First-principles data

r2SCAN run on MgZnZrTiN4 (space group P2/m) finished: highest Γ-point phonon frequency of the simulation cell = 691.7 cm^-1
r2SCAN run on Y2GaN3 (space group Immm) finished: highest Γ-point phonon frequency of the simulation cell = 617.9 cm^-1
r2SCAN run on hafnium diselenide (space group Fddd) finished: highest Γ-point phonon frequency of the simulation cell = 243.5 cm^-1
r2SCAN run on B4 zinc oxide finished: highest Γ-point phonon frequency of the simulation cell = 546.5 cm^-1
PBEsol run on In4AsN2P (space group Cm) finished: highest Γ-point phonon frequency of the simulation cell = 477.2 cm^-1, mixing energy relative to In₄N₃P and In₄As₃P in the Cm structure = 85.10 meV/atom
r2SCAN+D4 run on Mg₃S₂SeTeZn (space group Pmm2) finished: highest Γ-point phonon frequency of the simulation cell = 334.9 cm^-1, mixing energy relative to ZnMg₃SeTe₃ and ZnMg₃SeS₃ in the Pmm2 structure = 39.13 meV/atom
SevenNet-l3i5 (machine-learned potential) run on FeSbO4 (space group Cmmm) finished: highest Γ-point phonon frequency of the simulation cell = 699.7 cm^-1
LDA run on Au₂GeS₄Zn (space group I-4) finished: highest Γ-point phonon frequency of the simulation cell = 364.5 cm^-1
PET-OMat-S (machine-learned potential) run on ordered Sr₀.₅Ca₁.₅As (space group Immm) finished: highest Γ-point phonon frequency of the simulation cell = 218.0 cm^-1, mixing energy relative to Sr₂As and Ca₂As in the I4/mmm structure = 53.59 meV/atom
PET-OMAD-S (machine-learned potential) run on Br₂Cl₄PtTl₂ (space group I4/mmm) finished: highest Γ-point phonon frequency of the simulation cell = 335.2 cm^-1
rVV10 run on AlSeCl (space group P-1) finished: highest Γ-point phonon frequency of the simulation cell = 525.1 cm^-1
PBEsol run on HfO₆Ti₂ (space group C2) finished: highest Γ-point phonon frequency of the simulation cell = 799.6 cm^-1, mixing energy relative to HfO₂ and TiO₂ in the C2/m structure = 19.43 meV/atom
r2SCAN run on BrI₃InKRb₂ (space group Pm) finished: highest Γ-point phonon frequency of the simulation cell = 115.9 cm^-1, mixing energy relative to Rb₂KInBr₄ and Rb₂KInI₄ in the P2/m structure = 4.185 meV/atom
r2SCAN run on Cs2ZrBr6 (space group P-3m1) finished: highest Γ-point phonon frequency of the simulation cell = 219.5 cm^-1
r2SCAN run on Ba₄H₄SSe (space group Cmmm) finished: highest Γ-point phonon frequency of the simulation cell = 915.8 cm^-1, mixing energy relative to Ba₂SeH₂ and Ba₂SH₂ in the I4/mmm structure = 3.532 meV/atom
HSE06 run on AgGaMgSSe₂ (space group P1) finished: highest Γ-point phonon frequency of the simulation cell = 381.5 cm^-1, mixing energy relative to MgAgGaSe₃ and MgAgGaS₃ in the Cm structure = -4.097 meV/atom
SevenNet-0 (machine-learned potential) run on CHfInTiV (space group Pmmm) finished: highest Γ-point phonon frequency of the simulation cell = 711.3 cm^-1
HSE06 run on Al₄Au₅Ca₂Pt (space group Cmmm) finished: highest Γ-point phonon frequency of the simulation cell = 347.3 cm^-1
HSE06 run on CdHg₂Mg₃Se₂Te₄ (space group P1) finished: highest Γ-point phonon frequency of the simulation cell = 276.4 cm^-1, mixing energy relative to Cd₂HgSeTe₂ and Mg₂HgSeTe₂ in the Cm structure = -2.789 meV/atom
r2SCAN run on CdCu₂S₂Se₂Sn (space group Fmm2) finished: highest Γ-point phonon frequency of the simulation cell = 314.3 cm^-1, mixing energy relative to Cu₂CdSnSe₄ and Cu₂CdSnS₄ in the I-42m structure = 5.409 meV/atom
PBEsol run on B3 aluminum antimonide finished: highest Γ-point phonon frequency of the simulation cell = 335.8 cm^-1
r2SCAN run on GaS₄W (space group C2/m) (remark: doubtful: differences from other cells or methods may come from unequal k-meshes, smearings or other settings) finished: highest Γ-point phonon frequency of the simulation cell = 456.3 cm^-1
r2SCAN run on BaCrOS (space group P2₁/m) finished: highest Γ-point phonon frequency of the simulation cell = 608.3 cm^-1, largest atomic spin magnetic moment = 2.890 μB
r2SCAN run on ordered Al₀.₇₅Ga₀.₂₅O (space group C2) finished: highest Γ-point phonon frequency of the simulation cell = 734.1 cm^-1, mixing energy relative to GaO and AlO in the Immm structure = -32.39 meV/atom